First-principles data

Crystal  Space group  Method  Specific heat cv at 298 K [kJ/(kg K)]
akimotoite (magnesium metasilicate)  R-3, no. 148  r²SCAN  0.777
RbCO2N4  C2/c, no. 15  r²SCAN  0.616
Ag3VSe2S2  Cmm2, no. 35  r2SCAN+rVV10  0.310
ScSeS  C2/m, no. 12  r²SCAN  0.442
Ba2ScAlS5  Cmc21  r2SCAN+rVV10  0.402
SrCa2P2  P-3m1  r2SCAN+rVV10  0.506
Sr3GeTe4  Pmn21  r2SCAN+rVV10  0.231
MgBeTe2  Pmn21, no. 31  r2SCAN+rVV10  0.308
Ga2SeS2  Imm2  r²SCAN  0.400
Mg3N2  P63/mmc  r²SCAN  0.921
AlPoBr  P21/c, no. 14  r2SCAN+rVV10  0.221
LiCo2O4  P2/m, no. 10  r2SCAN+U  0.641
Sr4SiP4  P42/nmc, no. 137  r2SCAN+rVV10  0.411
InAlSnF6  Cm, no. 8  r2SCAN+rVV10  0.509
Y2MgSe4  Fd-3m, no. 227  r2SCAN+rVV10  0.320
TaRhSn  F-43m, no. 216  r²SCAN  0.176